{"formula": "TiO2:Ga,H (rutile, 1 Ga_Ti + 1 H_i in 8 f.u.)", "case": "energetically most favorable arrangement found, no external stress, P1 space group, axes of the rutile parent cell with a ≤ b, single-domain fixed-cell response at 0 K", "xc": "PBEsol", "remark": "the same calculation in r2SCAN+rVV10 missed its lab check; the cell is polar, so this may be a frozen ferroelectric's response; undoped rutile TiO2 comes out much too soft", "dielectric constant along b between fields of ±1 MV/cm": 137, "P_ind along b (E = 1 MV/cm, stiffer sense) [μC/cm2]": 11.57, "b-axis energy storage density (ESD) at 1 MV/cm in the stiffer sense [J/cm³]": 4.73, "P(1 MV/cm) − P(0) along the softer sense of b [μC/cm2]": 12.58, "b-axis energy storage density (ESD) at 1 MV/cm in the softer sense [J/cm³]": 5.57}